DFT results

formula & functional & remark & result \\
\hline
one He atom on free-standing monolayer 1H-MoS2 with a vacancy of one Mo and all its six S neighbours & transition-state theory on HSE06-D3(BJ) on r²SCAN+rVV10 geometries & not checked against measurements; the empty opening is metastable; rough, by a factor of ten or more; no tunnelling & log10 of the rate of crossing the barrier through the sheet in s⁻¹ (per opening, from the gas at 1 bar, 25 °C) 3.3; log10 of the rate of crossing the barrier through the sheet in s⁻¹ (per opening, from the gas at 1 bar, 400 °C) 5.7 \\
atomic hydrogen (one atom) on free-standing pristine ML 1H-MoS$_2$ & transition-state theory on r²SCAN+rVV10 & not checked against measurements; the atom probably desorbs more easily than it passes; rough, by a factor of ten or more; no tunnelling & log10 of the rate of crossing the barrier through the sheet in s⁻¹ (from where it lands, 25 °C) -3.0; log10 of the prefactor for crossing the barrier through the sheet in s⁻¹ (from where it lands, 25 °C) 13.6; log10 of the rate of crossing the barrier through the sheet in s⁻¹ (from where it lands, 400 °C) 6.0; log10 of the prefactor for crossing the barrier through the sheet in s⁻¹ (from where it lands, 400 °C) 13.3 \\
one N atom on free-standing graphene with a divacancy whose 4 rim atoms are replaced by O & transition-state theory on r²SCAN+rVV10 & not checked against measurements; bonds of the sheet break open; rough, by a factor of ten or more; no tunnelling & log10 of the rate of crossing the barrier through the sheet in s⁻¹ (from where it lands, 25 °C) -21.0; log10 of the prefactor for crossing the barrier through the sheet in s⁻¹ (from where it lands, 25 °C) 13.3; log10 of the rate of crossing the barrier through the sheet in s⁻¹ (from where it lands, 400 °C) -1.9; log10 of the prefactor for crossing the barrier through the sheet in s⁻¹ (from where it lands, 400 °C) 13.3 \\